Computed values

Cd2HfSiO6 (Cm); revPBE; formation energy per atom -1.86 eV per atom
nickel germanide (NiGe), slab model of the (001) surface, approximately 9 Å thick, with Si on the outermost Ge sites; r²SCAN (remark: doubtful); mean density of states in a window of roughly ±0.2 eV centred on EF 0.500 states/eV per atom
TiPtSi2 (Pmn2_1), (100) slab, 7.1 Å slab; WC; workfunction 3.85 eV
Hg4ZnTe5 (R3m), (11-20) surface, 9.1 Å film; r²SCAN; E_vac − E_VBM 5.21 eV
TiSn2S6 (C2/m); PET-OMat-S+D3(BJ) (machine-learned potential); incompressibility 40 GPa
Cd6Zn4S6TeSe3 (P1); Stillinger-Weber (force field); polycrystalline transverse sound velocity 2.604 km/s; θD from elastic constants 297.9 K
InAlP2 (P3m1), neutral In vacancy, 36-atom cell; r²SCAN (remark: doubtful: the moment doesn't fit the electron count, so bands are partly filled on this k-mesh); net spin magnetization integrated over the cell 0.547 μ_B; largest on-site spin moment 0.151 μ_B
SnGe3 (P3m1), (11-20) surface, 4.2 Å film, hydrogen-capped; LDA; surface energy referenced to the bulk and molecular H2 0.185 J/m^2